First-principles data

| Formula | Space group | Case | Method | Remark | Result | expt. |
|---|---|---|---|---|---|---|
| AlAs | - | - | hybrid DFT (HSE06) | - | calculated bandgap 2.25 eV | band gap 2.16 eV (298 K) |
| InAlAsSb | R3m | - | PET-OMat-S (machine-learned potential) | - | cell volume per atom 23.9 Å3/atom | - |
| TiSiO4 | I41md | same cell size and shape as GeSiO4 | DFT (r2SCAN) | - | directional harmonic mean hole mass ⟨1/mh*⟩⁻¹ 1.595 m_0 | - |
| ordered Ge0.4Si0.6 | C2/m | - | DFT (PBEsol) | doubtful | average electron effective mass 0.26 m_0 | - |